Calculations on an N atom (in C10H24MoN3; bonded to C and Mo; one of 2 alike) of the adsorbed product of the step N-H* + Mo(NtBu)2(NMe2)2 → N-Mo(NtBu)2(NMe2)* + HNMe2 on β-Si3N4(0001) (6.0 NH2/nm², 6.0 NH/nm²) (coverage = 0.67/nm2) with HSE06 ΔSCF on r2SCAN+rVV10 geometries (remark: its lab check passed, but had no case like this; the product may have lower forms) yield a N 1s binding energy (referenced to the vacuum level of the adsorbate-free surface, calibrated to one measured line) of 401.41 eV and a N 1s chemical shift referenced to the substrate's own N 1s line of 0.97 eV. With PBEsol ΔSCF on r2SCAN+rVV10 geometries, we obtain for an N atom (in a molecule with no bond to the surface; bonded to 2 C) of intact adsorbed imidazole on CH3-terminated amorphous SiO2 (4.1 Si-CH3 nm⁻²) (coverage = 0.69/nm2) (remark: its lab check passed, but had no case like this; one small patch, and a learned potential made the glass) a N 1s binding energy (referenced to the vacuum level of the adsorbate-free surface, calibrated to one measured line) of 403.09 eV. Calculations on an N atom (in C6H18N3Ti; bonded to 2 C and Ti; one of 2 alike) of the adsorbed product of the step Ti(NMe2)4 → Ti(NMe2)3* + NMe2* on Mo(110) surface with a 1/2 ML (2×1) oxygen overlayer in threefold sites (coverage = 0.89/nm2) with r2SCAN ΔSCF on r2SCAN+rVV10 geometries (remark: its lab check passed, but had no case like this; the product may have lower forms) yield a N 1s core-level binding energy relative to EF (calibrated against one experimental peak) of 397.82 eV. Calculations on an N atom (in C8H20N2Si; bonded to H, C and Si, and to Ru of the surface) of reacted SiH2(NHtBu)2 (split into C8H21N2Si (on Ru) and H (on Ru)) on adsorbate-free Ru (0001) facet (coverage = 0.63/nm2) with RPBE ΔSCF on r2SCAN+rVV10 geometries (remark: its lab check passed, but had no case like this; other products may be lower) yield a N 1s core-level binding energy relative to EF (calibrated against one experimental peak) of 398.51 eV. With r2SCAN ΔSCF on r2SCAN+rVV10 geometries, we obtain for a surface N atom (bonded to 3 Al, and to Al of the adsorbate; 1.7 Å below the adsorbate-free surface's top heavy atom) beside the adsorbed product of the step N-H* + AlCl3 → N-AlCl2* + HCl on AlN (10-10) face with all top aluminum sites singly occupied by NH2 and all top nitrogen sites singly occupied by hydrogen (coverage = 1.08/nm2) (remark: its lab check passed, but had no case like this; the product may have lower forms) a N 1s binding energy (referenced to the vacuum level of the adsorbate-free surface, calibrated to one measured line) of 401.20 eV, a N 1s chemical shift referenced to the substrate's own N 1s line of 0.34 eV, a N 1s initial-state shift vs. the substrate line of 0.24 eV and a N 1s final-state shift vs. the substrate line of 0.10 eV. With HSE06 ΔSCF on r2SCAN+rVV10 geometries, we obtain for an N atom (bonded to 2 C and Hf; accepting an H bond from O) of intact adsorbed Hf(NMe2)4 on amorphous HfO2 with 6.7 OH per nm² (coverage 0.84 per nm²) (remark: its lab check passed, but had no case like this; one small patch, and a learned potential made the glass; at best metastable, as a reacted form is lower; a bond of the surface opens) a N 1s binding energy (referenced to the vacuum level of the adsorbate-free surface, calibrated to one measured line) of 402.76 eV. With r2SCAN ΔSCF on r2SCAN+rVV10 geometries, we obtain for a surface N atom (bonded to 5 Ta, and to Al of the adsorbate; 0.5 Å below the adsorbate-free surface's top heavy atom) beside intact adsorbed AlMe3 on clean c-TaN(100) with a distorted structure (coverage = 0.65/nm2) (remark: its lab check passed, but had no case like this; the thin slab distorts; the surface is metastable, as it has a lower form; the slab is probably too thin, so it may be 0.4 eV off) a N 1s core-level binding energy relative to EF (calibrated against one experimental peak) of 397.72 eV, a N 1s chemical shift referenced to the substrate's own N 1s line of -0.70 eV, a N 1s initial-state shift vs. the substrate line of -0.82 eV and a N 1s final-state shift vs. the substrate line of 0.12 eV. Calculations on an N atom (bonded to 2 C and Ta; N-C 1.44 to 1.46 Å, N-Ta 2.05 Å) of intact adsorbed Ta(NMe2)5 on bare (100) face of TiN (coverage = 0.86/nm2) with RPBE ΔSCF on r2SCAN+rVV10 geometries (remark: its lab check passed, but had no case like this; the hole is probably overscreened in this small cell) yield a N 1s core-level binding energy relative to EF (calibrated against one experimental peak) of 398.62 eV and a N 1s chemical shift referenced to the substrate's own N 1s line of 1.40 eV. With PBEsol ΔSCF on r2SCAN+rVV10 geometries, we obtain for an N atom (bonded to 2 C and Si; accepting an H bond from O) of intact adsorbed SiMe2(NMe2)2 on a-Al2O3 with OH coverage of 7.2 nm⁻² (coverage = 0.90/nm2) (remark: its lab check passed, but had no case like this; one small patch, and a learned potential made the glass; the surface is metastable, as it has a lower form) a N 1s binding energy (referenced to the vacuum level of the adsorbate-free surface, calibrated to one measured line) of 404.70 eV.